Compound & Space group & System & Method & Binding energy per atom relative to free atoms [eV atom⁻¹] & experimental value \\
\hline
antifluorite Li2Te & - & based on the r2SCAN crystal structure & AFQMC & 3.12 & cohesive energy = 2.97 eV per atom (heats of formation) \\
orthorhombic As2O5 & - & - & DFT-r2SCAN & 4.06 & cohesive energy = 4.0329 eV per atom (0 K) \\
trigonal CsNO3 & P31, trigonal & - & DFT-r2SCAN & 3.85 & - \\
cubic SrB6 & Pm-3m, cubic & - & DFT-r2SCAN & 6.09 & - \\
Ag3VO4 & C2/c & - & DFT-r2SCAN & 4.34 & - \\
TaFe2 & P63/mmc & - & r2SCAN+rVV10 & 6.15 & - \\
ZnAs2 & P21/c & - & r2SCAN+rVV10 & 2.80 & - \\
fayalite (Fe2SiO4) & - & - & DFT-r2SCAN & 5.63 & - \\
monoclinic Ba2TiO4 & P21/c, monoclinic & based on the r2SCAN crystal structure & diffusion Monte Carlo & 5.97 & - \\
fluorite CdF2 & - & - & DFT-r2SCAN & 3.41 & cohesive energy = 229.8 kcal/mol \\
Cs2TeI6 & Fm-3m & - & r2SCAN+rVV10 & 2.37 & - \\
matlockite-type PbBrF & - & - & DFT-r2SCAN & 3.54 & - \\
full-Heusler Ru2TiGe & - & based on the r2SCAN crystal structure & RPA & 6.14 & - \\
PdSn2 & I41/acd & - & r2SCAN+rVV10 & 4.16 & - \\
barium hexaferrite (BaFe12O19) & - & - & r2SCAN+rVV10 & 5.44 & - \\
orthorhombic Rb(H2SeO3)(HSeO3) & P212121, orthorhombic & - & r2SCAN+rVV10 & 3.66 & - \\
gamma'-MoC & - & - & DFT-r2SCAN & 6.54 & - \\
Mn5Si3O12 garnet & - & - & DFT-r2SCAN & 5.62 & - \\
MoPt2-type VPt2 & Immm, orthorhombic & - & DFT-r2SCAN & 5.96 & - \\
rutile NiF2 & P42/mnm, tetragonal & - & DFT-r2SCAN & 4.39 & cohesive energy = 4.26 eV per atom (heats of formation) \\
pyrochlore La2Hf2O7 & Fd-3m, cubic & - & DFT-r2SCAN & 7.53 & - \\
Heusler Ru2MnGa & Fm-3m & on the r2SCAN structure & RPA & 4.88 & - \\
K2B4O7 & P-1 & on the r2SCAN structure & diffusion Monte Carlo & 6.07 & - \\
tetragonal KN3 & - & - & DFT-r2SCAN & 4.00 & - \\